DFT results

* α-AgGaO2 (space group R-3m), Cr substituting for Ga, 14.3% Cr: HSE calculated widest DOS gap near the Fermi level E_F 2.126 eV, calculated HOMO-LUMO energy gap ΔE_HL 2.126 eV, cell spin magnetic moment 3 Bohr magnetons [experiment: undoped AgGaO2 (α, delafossite, R-3m): band gap 2.38 eV]
* monoclinic Al1 Cs6 Sb3 (space group P21/m, No. 11), Sn on the Sb site (8-fold site), 1 in 12: HSE calculated widest DOS gap near the Fermi level E_F 0.956 eV, calculated HOMO-LUMO energy gap ΔE_HL 0.956 eV, cell spin magnetic moment 1 Bohr magnetons, largest single-site spin moment (m_max) 0.227 Bohr magnetons
* triclinic Al1 In5 P1 Sb5 (space group P1, No. 1): r²SCAN+D3(BJ) calculated widest DOS gap near the Fermi level E_F 0.207 eV, calculated HOMO-LUMO energy gap ΔE_HL 0.207 eV
* HP2-SiS2: HSE12s calculated widest DOS gap near the Fermi level E_F 3.886 eV, calculated HOMO-LUMO energy gap ΔE_HL 3.886 eV
* In2Ga6P7As (space group Cm), neutral Ga-on-P antisite (site 2 of 5), 32-atom cell: r²SCAN calculated widest DOS gap near the Fermi level E_F 0.517 eV, calculated HOMO-LUMO energy gap ΔE_HL 0.000 eV
* trigonal Al2 Ba1 O8 Ti2 (space group P-3, No. 147), Zn on the Al site, 1 in 4: HSE calculated widest DOS gap near the Fermi level E_F 5.450 eV, cell spin magnetic moment 1 Bohr magnetons, largest single-site spin moment (m_max) 0.197 Bohr magnetons
* monoclinic InVO4 (space group C2/m, No. 12), Ag on the In site (site 2 of 2), 1 in 4: RS-DDH calculated widest DOS gap near the Fermi level E_F 2.704 eV, calculated HOMO-LUMO energy gap ΔE_HL 2.426 eV, cell spin magnetic moment 2 Bohr magnetons, largest single-site spin moment (m_max) 0.870 Bohr magnetons
* Ga2BiSbO8 (space group Cmmm): LDA calculated widest DOS gap near the Fermi level E_F 0.663 eV, calculated HOMO-LUMO energy gap ΔE_HL 0.000 eV
* In2AlP2As (space group Cm): TASK calculated widest DOS gap near the Fermi level E_F 2.086 eV, calculated HOMO-LUMO energy gap ΔE_HL 2.086 eV
* orthorhombic ordered Ga0.6Al0.4P0.8Sb0.2 (space group Imm2, No. 44), neutral Ga-on-Al antisite defect (next to 2 P and 2 Sb), 50-atom cell: HSE calculated widest DOS gap near the Fermi level E_F 1.472 eV, calculated HOMO-LUMO energy gap ΔE_HL 1.472 eV
* tetragonal Al1 B1 Cu2 S4 (space group I-4, No. 82), Zn on the Al site, 1 in 4: DD-RSH-CAM (remark: doubtful: the moment doesn't fit the electron count, so bands are partly filled on this k-mesh) calculated widest DOS gap near the Fermi level E_F 3.148 eV, calculated HOMO-LUMO energy gap ΔE_HL 0.000 eV, cell spin magnetic moment 0.750 Bohr magnetons, largest single-site spin moment (m_max) 0.044 Bohr magnetons
* monoclinic Gd1 Nb1 O6 Sr2 (space group P21/c, No. 14): HISS calculated widest DOS gap near the Fermi level E_F 5.512 eV, calculated HOMO-LUMO energy gap ΔE_HL 5.512 eV, largest single-site spin moment (m_max) 6.915 Bohr magnetons
* trigonal ordered InTe0.5Se0.5 (space group P-3m1, No. 164): HSE06+D3(BJ) calculated widest DOS gap near the Fermi level E_F 0.922 eV, calculated HOMO-LUMO energy gap ΔE_HL 0.922 eV
* wurtzite CdSe, Ti on the Cd site, 25% Ti: LDA calculated widest DOS gap near the Fermi level E_F 0.754 eV, calculated HOMO-LUMO energy gap ΔE_HL 0.000 eV [experiment: undoped CdSe (wurtzite, P63mc): band gap 1.75 eV (300 K)]
* rhombohedral Mg1 Mo1 O6 Sc2 (space group R3, No. 146), neutral Sc-on-Mo antisite defect, 40-atom cell: HSE calculated widest DOS gap near the Fermi level E_F 2.166 eV, calculated HOMO-LUMO energy gap ΔE_HL 0.000 eV, cell spin magnetic moment 5 Bohr magnetons, largest single-site spin moment (m_max) 0.998 Bohr magnetons
* monoclinic Pb6 Se4 Sn1 Te3 (space group Cm, No. 8), neutral vacancy on the Pb sublattice (site 1 of 6), 42-atom cell: r²SCAN calculated widest DOS gap near the Fermi level E_F 0.559 eV, calculated HOMO-LUMO energy gap ΔE_HL 0.000 eV
* c-TiS2, Se on the Ti site, 1 in 16: HSE (remark: doubtful: this method may have relaxed the cell to another structure than the given one) calculated widest DOS gap near the Fermi level E_F 0.716 eV, calculated HOMO-LUMO energy gap ΔE_HL 0.716 eV [experiment: undoped TiS2 (1T, P-3m1): band gap 0.17 eV]
* Na2Ba2UO2S4 (space group P-1), P substituting for O, 1 in 6: DD-r²SCANH (remark: doubtful) calculated widest DOS gap near the Fermi level E_F 1.907 eV
* wurtzite ZnO (space group P63mc), H substituting for O, 1 in 24: r²SCAN calculated widest DOS gap near the Fermi level E_F 1.603 eV, calculated HOMO-LUMO energy gap ΔE_HL 0.000 eV [experiment: undoped ZnO (P63mc): band gap 3.2 eV (300 K)]
* GeSi13 (space group R3): TASK calculated widest DOS gap near the Fermi level E_F 1.008 eV, calculated HOMO-LUMO energy gap ΔE_HL 1.008 eV
* rhombohedral BiAlO3 (space group R3c, No. 161), Cr on the Al site, 1 in 8: HSE calculated widest DOS gap near the Fermi level E_F 3.869 eV, calculated HOMO-LUMO energy gap ΔE_HL 3.869 eV, cell spin magnetic moment 3 Bohr magnetons, largest single-site spin moment (m_max) 2.556 Bohr magnetons
* Pb5SSe2Te2 (space group Fmm2), Sb substituting for Te (site 1 of 2), 1 in 6: HSE calculated widest DOS gap near the Fermi level E_F 0.434 eV, calculated HOMO-LUMO energy gap ΔE_HL 0.000 eV
* tetragonal As2 Zn1 (space group I4122, No. 98): GGA-PBEsol calculated widest DOS gap near the Fermi level E_F 0.287 eV, calculated HOMO-LUMO energy gap ΔE_HL 0.287 eV [experiment: As2 Zn1 (P21/c): band gap 0.9 eV (298 K)]
* monoclinic ordered AlP0.5Sb0.5 (space group Cm, No. 8): evGW0@r²SCAN calculated widest DOS gap near the Fermi level E_F 1.455 eV, calculated HOMO-LUMO energy gap ΔE_HL 1.455 eV